* ScCa₂SbO₆ in C2/m: r2SCAN meta-GGA hole effective mass along c 1.5 m_0, hole eff. mass (b direction) 1.6 m_0, effective hole mass mh along the reciprocal axis a* 10 m_0
* Fe₂Sr₂LiN₃ in C2/c: r2SCAN meta-GGA bulk modulus 78 GPa
* Ba3LaBi2O9 in P-3m1: r2SCAN meta-GGA reflectance at 450 nm 16 %, reflectance at 550 nm 19 %, reflectance at 633 nm 15 %, reflectance at 650 nm 15 %
* Ti3V3Pt2 in Pmm2: r2SCAN meta-GGA density of states at the Fermi level 0.54 per eV per atom
* NiYSi₂ in R3̄m: r2SCAN meta-GGA distance between the nearest nickel and silicon atoms 2.32 Å, distance between the nearest yttrium and silicon atoms 2.92 Å
* CsRb2TeF in P4/mmm: HSE06 hybrid DFT computed band gap 2.96 eV
* IrRh₆V₂ in C2/m: r2SCAN meta-GGA V 3d PDOS per atom integrated over occupied states 3.8, occupied V 3d band centre relative to EF -2.29 eV, Rh 4d PDOS per atom integrated over occupied states 8.2, occupied Rh 4d band centre relative to EF -3.04 eV, Ir 5d PDOS per atom integrated over occupied states 7.8, occupied Ir 5d band centre relative to EF -3.74 eV
* AuCu₂Ni in Pmmm: r2SCAN meta-GGA atomic volume 12.7 Å³ per atom